Calculated properties

[r2SCAN+D3(BJ)] Mo2Se3Te (P3m1), ordered, space group P3m1, 24% unlike pairs: cell volume per atom = 22 Å³/atom
[r²SCAN] α-germanium telluride: lowest optical phonon frequency at Γ (imaginary shown as negative) = 106.0 1/cm
[GGA-PBEsol] KLiTa2O6 (R3), P = 3 GPa: ΔV/V = -3.358 %
[GGA-PBEsol] LiAlNb2O6 (Pmm2): E_form = -2.5 eV atom⁻¹
[SCAN] SnPb3 (P-4m2) (remark: doubtful: it includes the strain energy of another functional's geometry): E_form = 0.1 eV atom⁻¹
[PBE+D3(BJ)] HfPd2Te4Se2 (P3m1): ρ = 8.185 g/cm³, mean distance to the closest neighbouring atom = 2.689 angstrom, length of lattice vector a = 3.894 angstrom, cell parameter along the c axis = 16.37 angstrom, ⟨d⟩ from the Hf site to its 6 NNs = 2.873 angstrom
[GGA-PBE] KTiS2 (R-3m): ρ = 2.964 g/cm³, mean distance to the closest neighbouring atom = 2.666 angstrom, length of lattice vector a = 3.660 angstrom, cell parameter along the c axis = 21.89 angstrom, ⟨d⟩ from the K site to its 6 NNs = 3.106 angstrom
[PBE+D3(BJ)] In2GaN3 (I-4m2): cell volume per atom = 14 Å³/atom